DFT results

Hf(NEtMe)4 adsorbed on 4H-SiC(0001), with one H on each top Si atom, molecularly adsorbed at 0.64 per nm²
functional: r²SCAN+rVV10
closest-contact distance between adsorbate H and surface H atoms not bonded to each other: 2.31 Å
largest Δr(Hf–N) upon adsorption: 0.016 Å

HexSH adsorbed on β-Si3N4(0001) with 6.0 NH2 and 6.0 NH per nm², coverage 0.67 per nm², intact
functional: r²SCAN+rVV10
closest-contact distance between adsorbate H and surface H atoms not bonded to each other: 2.02 Å